rhombohedral MgAl2Se4 (space group R-3m, no. 166) by DFT-HSE06 -> calculated bandgap energy 2.09 eV
tetragonal Zr3Tc2In (space group P4/mmm, no. 123) by r²SCAN+rVV10 -> calculated bandgap energy 0.00 eV